Computed values

According to RPBE on r²SCAN geometries, hafnium diffusing by the vacancy mechanism in Mo (Im-3m, cubic) (Mo-site substitutional–vacancy pair, vacancy also on the Mo site) (remark: not checked against measurements) has a migration barrier in all three dimensions of 1.27 eV, a maximum saddle-point energy of the dopant-moving jumps, with the lowest dopant–vacancy pair as zero of 0.85 eV and a vacancy–solute binding energy, positive for attraction of 0.10 eV. According to HSE06, migration of the aluminum interstitial in rock-salt MgO (path: the lowest for long-range travel, charge +3) (remark: not checked against measurements) has an activation barrier for hopping of 1.24 eV, an activation volume for migration (positive when the barrier increases with pressure) of 0.2 Å3, a strain derivative of the migration barrier for biaxial strain in the (001) plane (tensile positive) of -2 meV/%, a min. dE_m/dε over orientations (uniaxial stress ∥ [110], tensile ε > 0) of -11 meV/% and a max. dE_m/dε over orientations (uniaxial stress ∥ [110], tensile ε > 0) of 8 meV/%. At the PBEsol level, Mn migration by the vacancy mechanism in fcc Ir (Fm-3m) (path: the lowest for long-range travel, on Ir's site, paired with a vacancy of Ir) shows an activation barrier for hopping of 2.46 eV. According to HSE06 on r²SCAN geometries, ruthenium diffusing by the vacancy mechanism in MoP (P-6m2, hexagonal) (P-site substitutional–vacancy pair, vacancy also on the P site) (remark: not checked against measurements; an upper bound; a lower path may be missing; a hybrid on so coarse a k-mesh is unreliable in a metal; activation energies built on it missed their lab check) has a migration energy in the (001) plane of 1.94 eV. According to HSE06, migration of the hydrogen interstitial in Si-I (path: the lowest for long-range travel, charge -1) has an activation barrier for hopping of 0.45 eV. At the RPBE level, the Cu vacancy on fcc Cu(311) (in a larger cell of 165 sites, ideal cut) (remark: the same calculation in r2SCAN missed its lab check on pure metals' adatoms) shows an Em∥, migration barrier in the [0-11] direction of 0.48 eV and a migration energy Em for motion across [0-11] of 0.79 eV. At the PBEsol level, diffusion of the Si self-interstitial along the coincidence interface of Si-terminated CoSi2(111) with β-Si3N4(0001) (4:1 coincidence cell, rotation angle 0°, Si3N4 strained by -1.2% and -1.2%) (remark: the same calculation in r2SCAN missed its lab check; an idealized interface; the defect's lowest form includes an antisite, and might come apart) shows a barrier height for diffusive migration along [-101] of 2.32 eV, a barrier height for diffusive migration along [1-21] of 2.32 eV, a lowest-direction migration energy relative to bulk of -0.47 eV and a migration barrier in the easiest direction minus the bulk's, plus the segregation energy of -1.13 eV. At the PBEsol level, V_O-mediated Cl_O diffusion in alpha-Al2O3 (R-3c, rhombohedral) (path: the lowest for long-range travel, charge +3) (remark: the pair may not be bound; not checked against measurements) shows an activation barrier for hopping of 2.14 eV. At the PBEsol on r²SCAN geometries level, zinc diffusing by the vacancy mechanism in MoSi2 (I4/mmm, tetragonal) (Si-site substitutional–vacancy pair, vacancy also on the Si site) (remark: not checked against measurements; activation energies built on it missed their lab check) shows a migration energy in the (001) plane of 0.49 eV, an upper bound on the migration barrier for three-dimensional diffusion of 1.32 eV and a maximum saddle-point energy of the dopant-moving jumps, with the lowest dopant–vacancy pair as zero of 0.37 eV. At the PBEsol level, V_Rh-mediated Ni_Rh diffusion in Rh (Fm-3m, cubic) (path: the lowest for long-range travel) shows an activation barrier for hopping of 1.71 eV. At the PBEsol level, V_Si-mediated Sb_Si diffusion in 4H-CSi (path: the lowest for long-range travel within one plane, charge +1) (remark: not checked against measurements) shows an activation barrier for hopping of 6.45 eV. At the PBEsol level, migration of the chromium interstitial in CuAu-I ordered As2GaIn (an ordered alloy, path: the lowest for long-range travel within one plane, charge +1) (remark: not checked against measurements) shows an activation barrier for hopping of 0.37 eV. At the PBEsol level, the calcium vacancy in CaSi2 (R-3m, rhombohedral) (remark: the same calculation in r2SCAN missed its lab check on diffusion in compounds) shows a migration barrier perpendicular to the c axis of 1.14 eV and an activation enthalpy of diffusion perpendicular to c, ΔHf + ΔHm, at stoichiometry and 300 °C of 2.18 eV. At the r2SCAN level, the Si adatom on Pt-terminated I4/mmm Pt2Si(101) (ideal cut, lowest-energy termination) (remark: this method missed its lab check on pure metals' adatoms; this ideal face wouldn't be stable in equilibrium) shows an Em∥, migration barrier in the [010] direction of 0.38 eV, an E_f + Em, diffusion ∥ [010], stoichiometric, 300 °C of 1.42 eV, a migration energy Em for motion across [010] of 0.38 eV and a diffusion activation energy normal to [010], including the defect formation energy, for the stoichiometric crystal at 300 °C of 1.42 eV. According to HSE06 on r²SCAN geometries, Ti migration by the vacancy mechanism in TiB2 (P6/mmm) (self-diffusion) (remark: not checked against measurements; a hybrid on so coarse a k-mesh is unreliable in a metal; activation energies built on it missed their lab check) has a migration energy in the (001) plane of 6.30 eV. According to r2SCAN, molybdenum diffusing by the vacancy mechanism in Os (P63/mmc, hexagonal) (Os-site substitutional–vacancy pair, vacancy also on the Os site) (remark: not checked against measurements) has a migration energy in the (001) plane of 3.23 eV, an upper bound on the migration barrier for three-dimensional diffusion of 3.37 eV and a vacancy–solute binding energy, positive for attraction of 0.02 eV. According to PBEsol, diffusion of the Cu vacancy along the metastable form of the coincidence interface of Al-terminated θ-CuAl2(001) with Ta-terminated WC-type TaN(0001) (3:15 coincidence cell, rotation angle 15°, TaN strained by 0.1% and -3.7%) (remark: the same calculation in r2SCAN missed its lab check; an idealized interface; the clean interface may be only metastable) has a barrier height for diffusive migration along [010] of 0.85 eV, a barrier height for diffusive migration along [-100] of 0.85 eV, a lowest-direction migration energy relative to bulk of 0.07 eV and a migration barrier in the easiest direction minus the bulk's, plus the segregation energy of -0.84 eV. According to r2SCAN, migration of the manganese interstitial in C (Fd-3m, cubic) (path: the lowest for long-range travel, charge 0) (remark: a change of spin could lower the barrier) has an activation barrier for hopping of 1.69 eV. According to PBEsol, aluminum-on-molybdenum-site plus molybdenum monovacancy pair in Al8Mo3 (C2/m, monoclinic) (angle between the a and c axes of 101°) (remark: the same calculation in r2SCAN missed its lab check on diffusion in compounds; a lower path may exist; the path runs obliquely to this direction) has a migration energy along the c axis of 5.32 eV, a Q∥c (formation plus migration), stoichiometric crystal at 300 °C of 8.54 eV and a c-direction migration barrier Em (reference: lowest metastable intermediate on the path) of 4.75 eV. According to optB86b-vdW on r²SCAN geometries, lithium diffusing by the vacancy mechanism in AlNi (Pm-3m, cubic) (Ni-site substitutional–vacancy pair, vacancy also on the Ni site) (remark: not checked against measurements; an upper bound; activation energies built on it missed their lab check) has a migration barrier in all three dimensions of 2.55 eV and a maximum saddle-point energy of the dopant-moving jumps, with the lowest dopant–vacancy pair as zero of 1.69 eV. At the PBEsol on r²SCAN geometries level, silicon diffusing by the vacancy mechanism in AlCTi2 (P63/mmc, hexagonal) (Al-site substitutional–vacancy pair, vacancy also on the Al site) (remark: not checked against measurements; activation energies built on it missed their lab check) shows a migration energy in the (001) plane of 0.90 eV and a maximum saddle-point energy of the dopant-moving jumps, with the lowest dopant–vacancy pair as zero of 0.77 eV. At the RPBE level, diffusion of the Si self-interstitial along the coincidence interface of tetragonal MoSi2(110) with Ti(0001) (domain matching at 4:9 surface unit cells, 0.1° twist, Ti carrying strains of 2.8% and 2.5%) (remark: the same calculation in r2SCAN missed its lab check; an idealized interface; metastable, as the host can rebuild around the defect; the defect probably lies lower away from the interface) shows a barrier height for diffusive migration along [-111] of 0.95 eV, a migration energy in the plane, orthogonal to [-111] of 0.95 eV, a lowest-direction migration energy relative to bulk of 0.57 eV and a migration barrier in the easiest direction minus the bulk's, plus the segregation energy of -4.02 eV. At the r2SCAN level, silicon diffusing by the vacancy mechanism in NZr (Fm-3m, cubic) (N-site substitutional–vacancy pair, vacancy also on the N site) (remark: not checked against measurements; activation energies built on it missed their lab check) shows a migration barrier in all three dimensions of 3.36 eV and a maximum saddle-point energy of the dopant-moving jumps, with the lowest dopant–vacancy pair as zero of 3.36 eV. According to PBEsol, V_Ga-mediated B_Ga diffusion in wurtzite GaN (P63mc, hexagonal) (path: the lowest for long-range travel, charge -3) (remark: not checked against measurements) has an activation barrier for hopping of 2.21 eV.